Computed values

With GGA-PBEsol, we obtain for wurtzite MgTe (P63mc) (-2% uniaxial strain along [11-20]) a strain energy of 1.375 meV atom⁻¹ and a uniaxial stress (+ tensile, − compressive) of -0.665 GPa. Calculations on SiGe7 (P-4m2) (-1% uniaxial strain along [110]) with GFN1-xTB (tight binding) yield a strain energy of 0.528 meV atom⁻¹ and a uniaxial stress (+ tensile, − compressive) of -0.701 GPa. With r²SCAN, we obtain for HgAg₂GeSe₂Te₂ (Fmm2) (uniaxial strain ε = -3% along [100]) a strain energy of 2.857 meV atom⁻¹ and a uniaxial stress (+ tensile, − compressive) of -1.059 GPa. With r2SCAN+rVV10, we obtain for alpha-HgS (uniaxial strain ε = -0.75% along [0001]) a strain energy of 0.189 meV atom⁻¹ and a uniaxial stress (+ tensile, − compressive) of -0.286 GPa. With LDA, we obtain for wurtzite ZnTe (P6₃mc) (uniaxial strain ε = +1.5% along [0001]) a strain energy of 1.605 meV atom⁻¹ and a uniaxial stress (+ tensile, − compressive) of 1.456 GPa. Calculations on PtPdNi2Si2 (P4mm) (+1.6% uniaxial strain along [001], other dimensions held) with MACE-MPA-0 (machine-learned potential) yield a strain energy of 3.080 meV atom⁻¹ and a uniaxial stress (+ tensile, − compressive) of 4.696 GPa. Calculations on Al₂In₄P₃Sb₃ (P3m1) (uniaxial strain ε = -0.8% along [112̄0]) with mBEEF yield a strain energy of 0.014 meV atom⁻¹ and a uniaxial stress (+ tensile, − compressive) of -0.549 GPa. With PET-OMAD-S (machine-learned potential), we obtain for famatinite-type Cu₃AsSe₄ (uniaxial strain ε = +1.6% along [001]) a strain energy of 0.628 meV atom⁻¹ and a uniaxial stress (+ tensile, − compressive) of 0.620 GPa. With GGA-PBEsol, we obtain for TiSiC2 (P-4m2) (+1% uniaxial strain along [001]) a strain energy of 0.747 meV atom⁻¹ and a uniaxial stress (+ tensile, − compressive) of 2.177 GPa. Calculations on ZnSrC₂O₆ (R3̄) (+1.5% equibiaxial strain in (101̄0), other strain components zero) with BLYP yield a strain energy of 2.891 meV atom⁻¹ and a direction-averaged in-plane stress σ_ip (positive for tension) of 2.450 GPa. With LDA, we obtain for α-PbO2-type TiO₂ (biaxially strained by -1% in the (001) plane) a strain energy of 2.436 meV atom⁻¹ and a direction-averaged in-plane stress σ_ip (positive for tension) of -4.001 GPa. Calculations on Zn₃Hg₂S₂Te₃ (Imm2) (uniaxial strain ε = -1% along [100]) with GGA-PBEsol yield a strain energy of 0.495 meV atom⁻¹ and a uniaxial stress (+ tensile, − compressive) of -0.598 GPa. With r²SCAN, we obtain for Cu₂Cs₂Cl₂IBr (Amm2) (uniaxial strain ε = +1.5% along [001]) a strain energy of 0.331 meV atom⁻¹ and a uniaxial stress (+ tensile, − compressive) of 0.222 GPa. Calculations on Li7TaO6 (R3) (-2.4% uniaxial strain along [0001]) with PET-MAD-S 1.6+D3(BJ) (machine-learned potential) yield a strain energy of 2.686 meV atom⁻¹ and a uniaxial stress (+ tensile, − compressive) of -3.937 GPa. With PBEsol+D3(BJ), we obtain for Ag2GaBSSe3 (P1) (+2% biaxial strain in the (001) plane, other dimensions held) a strain energy of 7.782 meV atom⁻¹ and a direction-averaged in-plane stress σ_ip (positive for tension) of 3.095 GPa. With PET-OMat-S (machine-learned potential), we obtain for Ta2CrFe (Fm-3m) (+2% biaxial strain in the (001) plane) a strain energy of 14.85 meV atom⁻¹ and a direction-averaged in-plane stress σ_ip (positive for tension) of 7.974 GPa. Calculations on PbBaF₆ (R3̄) (shear strain of +4.5% between the [11̄00] and [0001] directions) with GGA-PBEsol yield a strain energy of 1.396 meV atom⁻¹ and a shear stress of 0.667 GPa. Calculations on PNO (Cc) (+3% equibiaxial strain in (001), other strain components zero) with vdW-DF-C09 yield a strain energy of 6.821 meV atom⁻¹ and a direction-averaged in-plane stress σ_ip (positive for tension) of 3.027 GPa. With r²SCAN, we obtain for Mg₅CaP₄ (P3̄m1) (+2.4% equibiaxial strain in (0001), other strain components zero) a strain energy of 12.05 meV atom⁻¹ and a direction-averaged in-plane stress σ_ip (positive for tension) of 3.724 GPa. Calculations on RbKZnSn (P21/m) (+2.4% biaxial strain in the (001) plane) with CHGNet 0.3.0+D3(BJ) (machine-learned potential) (remark: doubtful: it relaxed to a cell whose proportions differ from the given one's by over 8%) yield a strain energy of 0.774 meV atom⁻¹ and a direction-averaged in-plane stress σ_ip (positive for tension) of 0.125 GPa. Calculations on ordered Ga₀.₂₅Al₀.₇₅N (P4̄3m) (biaxially strained by -0.75% in the (111) plane) with GGA-PBEsol yield a strain energy of 1.991 meV atom⁻¹ and a direction-averaged in-plane stress σ_ip (positive for tension) of -3.666 GPa. Calculations on KFrF₂ (R3̄m) (-3.6% equibiaxial strain in (0001), other strain components zero) with r2SCAN+SOC yield a strain energy of 13.96 meV atom⁻¹ and a direction-averaged in-plane stress σ_ip (positive for tension) of -2.865 GPa. With GGA-PBEsol, we obtain for NbSrNO₂ (P4mm) (shear strain of +1.5% between the [100] and [001] directions) a strain energy of 0.664 meV atom⁻¹ and a shear stress of 1.047 GPa. With HSE, we obtain for ZrIrZnIn (F-43m) (-1% uniaxial strain along [110]) a strain energy of 0.247 meV atom⁻¹ and a uniaxial stress (+ tensile, − compressive) of -0.458 GPa.